We ran PBEsol on BaMgAu (P-62m, #189) and found that its theoretical Eg is 0.00 eV. We ran PBEsol on the (001) surface of InSn3Bi (P21/m, #11) (8.7 Å thick film) and found that its vacuum work function is 4.19 eV. When a neutral O vacancy defect (VO) (site 2 of 6) in CdSnO2 (Pm, #6) (pure-element reservoirs, 24-atom supercell) is calculated with vdW-DF2, the formation energy is 3.33 eV. We ran BEEF-vdW on Ca at the Zr position (CaZr) in rock-salt zirconium carbide (on 1 of 16 sublattice sites) (remark: doubtful: it includes the strain energy of another functional's geometry) and found that its substitution energy is 4.17 eV. We ran HSE06 on the (11-20) surface of Hf2CBi (P63/mmc, #194) (5.1 Å thick film) and found that its vacuum work function is 3.99 eV. When an atomically thin sheet of HfTe (P4/nmm, #129) (layer count 3) is calculated with LDA, the vacuum work function is 3.66 eV. We ran r2SCAN on Y4CTe2 (C2/m) (remark: doubtful: the average over energy may be far from the value at the Fermi level itself, and can even change the other way) and found that its D(E) averaged from about 0.2 eV below to about 0.2 eV above EF is 0.522 states/eV per atom. When the (100) surface of gadolinium ditelluride (GdTe2) (P4/nmm, #129) (8.8 Å thick film) is calculated with HISS, the magnetic moment per atom is 2.33 μB per atom. We ran r2SCAN+D3(BJ)-ATM on the (100) surface of orthorhombic lanthanum disulfide (4.0 Å thick film) and found that its surface formation energy is 0.59 J/m2. We ran PBEsol on SrCa7N4H4 (R3m, #160) and found that its average volume per atom is 16.0 Å^3/atom. We ran r2SCAN on As substituting for Si (next to 6 Mo, 3 Si and 1 Ti) in Ti2Mo4Si5 (C2/c) (1 in 20) and found that its D(E) averaged from about 0.4 eV below to about 0.4 eV above EF is 0.593 states/eV per atom. We ran MACE-MPA-0 (machine-learned potential) on the (001) surface of NaSO2 (P2/c, #13) (5.8 Å thick film) and found that its surface formation energy is 0.18 J/m2. We ran HSE06 on the (10-10) surface of TiNi2Si6 (P-3m1, #164) (9.6 Å thick film) and found that its vacuum work function is 4.93 eV. When a neutral B interstitial in Sr4TaTi3O12 (Im-3m) (40-atom cell) is calculated with HSE06, the D(E) averaged from about 0.4 eV below to about 0.4 eV above EF is 0.194 states/eV per atom. We ran TM on Y6PAs5 (C2/m) and found that its D(E) averaged from about 0.4 eV below to about 0.4 eV above EF is 0.106 states/eV per atom. When Ga2AlAs3 (C2, #5) is calculated with vdW-DF3-opt2, the theoretical lowest direct bandgap is 0.702 eV.